Within PBEsol, randomly placed Sn atoms on Rh sites in Rh [Fm-3m] (12.0 per 100 lattice sites) is found to have a minimum Sn–Sn nearest-neighbor distance of 2.81 Å, a d_min(Sn–Rh) of 2.60 Å and a minimum Rh–Rh nearest-neighbor distance of 2.59 Å.